{"formula": "Rb2O(111) deposited on BaSnO3(110)", "xc": "r2SCAN+rVV10", "ideal work of separation (W_sep) [J/m²]": 0.571, "d_min (film–substrate) [Å]": 2.85, "interface dipole potential [eV]": -2.72}
{"formula": "CoSi(100) deposited on ZnCl2(010)", "xc": "r2SCAN+rVV10", "d_min (film–substrate) [Å]": 2.28, "interface dipole potential [eV]": -1.07}
{"formula": "a-Sc0.5Sn0.5O1.07N0.46/4H-SiC", "xc": "r2SCAN with hybrid band edges", "remark": "a learned potential made the glass; this method failed a lab check: barrier for electrons", "conduction band discontinuity ΔEc (positive if higher in Sc0.5Sn0.5O1.07N0.46) [eV]": -1.13}
{"formula": "film of ferroelectric orthorhombic ZrO2(100) on HfO2(010) [Pbca], coincidence cell 2", "xc": "r2SCAN+rVV10 with HSE06 band edges", "valence band discontinuity ΔEv (positive if higher in ZrO2) [eV]": 0.0957, "conduction band discontinuity ΔEc (positive if higher in ZrO2) [eV]": -0.413}
{"formula": "Al4CO4(010) deposited on WS2(0001)", "xc": "r2SCAN+rVV10", "ideal work of separation (W_sep) [J/m²]": 0.230, "d_min (film–substrate) [Å]": 2.99, "interface dipole potential [eV]": -0.0720}
{"formula": "2D heterostructure WSe2/HfSe2", "xc": "r2SCAN+rVV10 with HSE06 band edges", "remark": "this method failed a lab check: barrier for holes", "valence band discontinuity ΔEv (positive if higher in HfSe2) [eV]": -0.633}
{"formula": "film of HfLa on a-ZrO2", "xc": "r2SCAN with HSE06 band edges", "remark": "a learned potential made the glass; doubtful", "hole barrier height [eV]": 4.33}
{"formula": "PtSi(011) deposited on Au2O3(010)", "xc": "r2SCAN+rVV10", "d_min (film–substrate) [Å]": 1.64, "interface dipole potential [eV]": -1.26}